First-principles data

AlP in F-43m, Si on P's site at the P core of the 30° Shockley partial, Burgers vector 1/6⟨112⟩, line along ⟨110⟩, glide plane (111), core structure: glide set, with its core atoms paired along the line, one defect per 15.5 Å of line by dielectric-dependent r²SCAN hybrid on r²SCAN geometries (remark: the same calculation in r2SCAN missed its lab check in Si; includes the potential of a charged line, which depends on the cell) → Eb to the dislocation (q = -1, Eb > 0 attractive) 1.18 eV
clean C54-TiSi2(001), surface Ti atom (bonded to 7 Si, and to N of the adsorbate; 0.1 Å above the adsorbate-free surface's top heavy atom; one of 2 alike) beside intact adsorbed Zr(NMe2)4, adsorbed at a surface density of 0.64 × 10¹⁴ per cm² by PBEsol ΔSCF on r²SCAN+rVV10 geometries (remark: its lab check passed, but had no case like this; the thin slab distorts; the surface is metastable, as it has a lower form; its calibration, in a metal, may not carry over; a bond of the surface opens) → Ti 2p3/2 binding energy (referenced to the Fermi level, calibrated to one measured line) 454.03 eV